{"formula": "amorphous InGaZnO4 with a low mass density of 4.75 g cm⁻³", "case": "In atom (neighbours O at 2.07, 2.09, 2.09, 2.11 and 2.26 Å; nearest metal Ga at 3.34 Å; 2.65 Å from the defect) at interstitial H (charge +1; as a hydroxyl; nearest metals In at 2.5 Å, In at 2.5 Å, Zn at 2.6 Å, In at 2.7 Å and In at 2.7 Å)", "xc": "HSE06 on r²SCAN geometries", "remark": "such values missed their lab check, which had only other elements; a learned potential made the glass", "indium-115 quadrupolar coupling C_Q [MHz]": 238, "EFG asymmetry parameter η": 0.48}
{"formula": "α-cristobalite SiO2(101) with 4.9 single silanols per nm²", "case": "reaction O-Si(nPr)(OMe)2* + H2O → O-Si(OH)(OMe)2* + C3H8 (co-reactant's ligand exchange; following O-H* + Si(nPr)(OMe)3 → O-Si(nPr)(OMe)2* + MeOH; the grafted Si is bonded to one O of the surface), 1.63 nm² cell", "xc": "ωB97M-V//r²SCAN+rVV10", "remark": "r2SCAN+rVV10 missed its lab check on barriers; a higher saddle may lie on the way", "E_a from the adsorbed state [eV]": 2.48, "saddle-point energy relative to the separated reactants [eV]": 1.92, "ΔE‡_rev (adsorbed products) [eV]": 3.24}